Calculated properties

r²SCAN predicts that Dy$_{3}$ScS$_{6}$ in No. 206 has a volumetric mass density of 4.94 g/cm^3 and an E$_{compound}$ − E$_{competing}$ phases of 12 meV per atom. HSE predicts that Cu2CdSiSe2S2 in C2 has a computed smallest valence-to-conduction band separation at the same k-point of 1.90 eV and a computed band-gap energy (incl. SOC) of 1.88 eV. HSE gives Rb$_{2}$HfTe$_{3}$ in No. 15 a computed bandgap of 1.78 eV. r²SCAN gives the (110) surface plane of Mg$_{2}$ZnBeTe$_{4}$ in No. 82 a surface energy σ of 0.36 J m-2.